Calculated properties

Crystal & Space group & System & observed & Method & Remark & Result \\
\hline
Fe3Co & P2/m & - & - & rev-vdW-DF2 & - & near-Fermi-level density of states (DOS, window half-width ≈ 0.2 eV) 0.721 states/eV per atom; average electron speed at the Fermi level 3.494 10⁵ m/s; spin polarization near the Fermi level -10.20 %; maximum site-projected spin moment 2.457 μ_B \\
Mn3Ge & I4/mmm & - & ordered moment = 1.7 μB (D0_22, for Mn, 298 K, composition Mn3.4Ge, site II, alternative solution) & r2SCAN-L & - & near-Fermi-level density of states (DOS, window half-width ≈ 0.2 eV) 0.541 states/eV per atom; average electron speed at the Fermi level 3.119 10⁵ m/s; spin polarization near the Fermi level -62.48 %; maximum site-projected spin moment 2.931 μ_B \\
TaRhCoZn & F-43m & - & - & TM & - & near-Fermi-level density of states (DOS, window half-width ≈ 0.2 eV) 0.402 states/eV per atom; average electron speed at the Fermi level 3.010 10⁵ m/s; spin polarization near the Fermi level 91.69 %; maximum site-projected spin moment 0.954 μ_B \\
Ni2Ti3Cu3Al2 & Pm & - & - & DFT-PBEsol & doubtful: it relaxed to a cell whose proportions differ from the given one's by over 8% & near-Fermi-level density of states (DOS, window half-width ≈ 0.2 eV) 0.965 states/eV per atom; spin polarization near the Fermi level 0.75 %; maximum site-projected spin moment 0.262 μ_B \\
rock-salt YP & - & - & - & TASK & - & near-Fermi-level density of states (DOS, window half-width ≈ 0.2 eV) 0.030 states/eV per atom \\
ZrCoNiCu & Pmmm & on the lattice of TiCoNiCu & - & DFT (LDA) & - & near-Fermi-level density of states (DOS, window half-width ≈ 0.2 eV) 0.187 states/eV per atom; average electron speed at the Fermi level 4.232 10⁵ m/s; maximum site-projected spin moment 0.000 μ_B \\
Pt2Cu2Mn & R-3m & - & - & DFT (r2SCAN) & not the ground state & near-Fermi-level density of states (DOS, window half-width ≈ 0.2 eV) 0.562 states/eV per atom; spin polarization near the Fermi level -25.62 %; Voigt–Reuss–Hill shear modulus 69.45 GPa; aggregate Young's modulus Y (VRH) 185.0 GPa; C11 308.6 GPa; C12 134.6 GPa \\
Mo3Mg & Pm-3n & lattice fixed to that of Mo3Zn & - & r2SCAN+rVV10 & - & near-Fermi-level density of states (DOS, window half-width ≈ 0.2 eV) 0.735 states/eV per atom \\
Mn2B2Ge & Cmmm & - & - & DFT-PBEsol & - & near-Fermi-level density of states (DOS, window half-width ≈ 0.2 eV) 0.628 states/eV per atom; spin polarization near the Fermi level 31.47 %; maximum site-projected spin moment 0.670 μ_B \\
Mg3Pd4Hg2 & P-3m1 & - & - & r2SCAN-L & - & near-Fermi-level density of states (DOS, window half-width ≈ 0.2 eV) 0.359 states/eV per atom \\
CaAuGa6 & P4/mmm & under 5 GPa & - & DFT (LDA) & - & near-Fermi-level density of states (DOS, window half-width ≈ 0.2 eV) 0.242 states/eV per atom \\
Fe2MnNi & Fm-3m & lattice fixed to that of Fe2MnPt & - & DFT (LDA) & - & near-Fermi-level density of states (DOS, window half-width ≈ 0.2 eV) 1.531 states/eV per atom; average electron speed at the Fermi level 1.484 10⁵ m/s; spin polarization near the Fermi level -26.78 %; maximum site-projected spin moment 2.686 μ_B \\